Calculated properties

Compound  Symmetry  Functional  Result
rhombohedral ScAlF6  #148  DFT (r2SCAN)  elastic tensor component C15 -5.6 GPa
hexagonal SrIr6Ge3Si  #187  DFT (r2SCAN)  unscreened Drude plasma energy 3.45 eV; lowest plasmon energy 20.23 eV; solar energy absorption of an opaque layer 47 %; luminous transmittance T_lum for a 10 nm thin film 23 %; hyperbolic bandwidth 0.00 eV; mean interband ε″ (800–2500 nm) 29
triclinic AgVICl6  #1  hybrid DFT (HSE06)  theoretical E_g^dir 1.96 eV; theoretical fundamental gap including spin–orbit effects 1.83 eV
tetragonal BaCoF4  #140  r2SCAN+U  average Bader volume per Ba atom 23.4 Å3; average Bader volume per Co atom 12.0 Å3; average Bader volume per F atom 15.8 Å3
trigonal CeCr(PO4)2  #147  hybrid DFT (HSE06)  size of the largest magnetic moment inside any chromium atomic sphere 2.45 Bohr magnetons; size of the largest magnetic moment inside any cerium atomic sphere 0.97 Bohr magnetons
cubic Mo3Mn  #223  DFT (r2SCAN)  EFG V_zz (Mo) 10.5 ×10²¹ V/m²; Mo quadrupolar asymmetry parameter η_Q 0.03; abs(C_Q) for Mo 5.60 MHz; highest zero-field quadrupole resonance frequency of the Mo nuclei 1.68 MHz; EFG V_zz (Mn) 0.00 ×10²¹ V/m²
Fe2WAl  Fm-3m  DFT (r2SCAN)  electronic DOS at the Fermi energy 0.36 per eV per atom
cubic MgCo  #227  DFT (r2SCAN)  ΔE_f 0.04 eV/atom
orthorhombic PtAg8Au2  #71  DFT (r2SCAN)  ΔE_f 0.02 eV/atom
monoclinic AgCd(SO4)2  #12  DFT (r2SCAN)  theoretical E_g^dir 0.56 eV
BaAu3Ga4  P4/mmm  DFT (r2SCAN)  ΔE_f -0.49 eV/atom
SrAgRhF6  P312  r2SCAN shifted to the HSE06 gap  static refractive index n(0) 1.58; electronic dielectric constant 2.50; 589 nm refractive index 1.60; long-wavelength birefringence 0.027; 589 nm birefringence 0.031; Abbe number (ν_d) 47